Simulation summary

pyrite-type PtP2 (space group Pa-3), (001)-oriented surface, 11.4 Å slab by SCAN (remark: doubtful: it includes the strain energy of another functional's geometry) → surface energy γ 1.7 J m-2
BiInSe3 (space group R3m), 2D sheet, 2 monolayers by revPBE+D3(BJ) (remark: doubtful) → CBM depth below vacuum 4.3 eV
BiSbSe3 (space group R3m), 2D sheet, 2 monolayers by DFT (r2SCAN) (remark: doubtful) → IP 5.5 eV
Ge3Si3N8 (space group P-6), point defect O_N (next to 3 Si), 1 out of 16 by SevenNet-0 (machine-learned potential) → substitution energy E_sub -1.5 eV
SnGe4STe4 (space group Cm) by DFT-PBEsol → calculated maximum gap around the Fermi energy 0.617 eV, calculated energy gap between occupied and unoccupied states 0.617 eV
Si2N2O (space group Cmc21), (010) surface, 11.1 Å film by DFT-PBE → CBM depth below vacuum 3.5 eV
SnGe5Si2 (space group P3m1) by SCAN → N(E) within ~0.4 eV of E_F 0.078 states/eV per atom
ScBi2GaO6 (space group R3), point defect Pb_Bi (site 1 of 2), 1 out of 8 by DFT-PBEsol → substitution energy E_sub 1.3 eV
MnP-type PdSi, (001)-oriented surface, 9.1 Å slab by SevenNet-0 (machine-learned potential) → surface energy γ 1.1 J m-2
rhombohedral LaOF (space group R-3m), (11-20)-oriented surface, 6.0 Å slab by DFT-PBEsol → surface energy γ 0.9 J m-2
HfNiGe2 (space group Pmn21), (100) surface, 5.8 Å film by DFT-PBEsol → workfunction 4.4 eV
Mg2ClBr3 (space group P2/m) by PBE+D3(BJ) → modulus of rigidity (Hill average) 11.65 GPa, Young's modulus E in the Hill approximation 29.17 GPa, ν (Hill average) 0.252